Computed values

Calculations on one NH3 molecule in silicon-rich hydrogenated amorphous silicon nitride (SiN:H) with 13% H (modelled as Si52N56H16) (at one cell's lowest site, centred 1.14 Å from the nearest atom of the undisturbed glass, closest contact H to N 1.72 Å, at rest) with r²SCAN+rVV10 (remark: the glass is a bond-switching model; bonds of the glass change; for the intact gas, which may also react with the glass) yield a 7th highest harmonic vibrational wavenumber of the guest in the rigid glass of 990 cm⁻¹, a 8th highest harmonic vibrational wavenumber of the guest in the rigid glass of 880 cm⁻¹, a 9th highest harmonic vibrational wavenumber of the guest in the rigid glass of 670 cm⁻¹, a 10th highest harmonic vibrational wavenumber of the guest in the rigid glass of 360 cm⁻¹, a 11th highest harmonic vibrational wavenumber of the guest in the rigid glass of 280 cm⁻¹ and a 12th highest harmonic vibrational wavenumber of the guest in the rigid glass of 200 cm⁻¹.

With r²SCAN+rVV10, we obtain for one H2 molecule in a-WO3 (transition state with closest guest–host pair H···O at 3.09 Å, in one cell's bottleneck centred 3.45 Å from the nearest atom of the glass without the guest) (remark: a learned potential made the glass; its cells are open ones, with large voids; the top is approximate, as no saddle converged) a harmonic vibrational frequency of the guest's highest mode with the glass atoms frozen of 4400 cm⁻¹.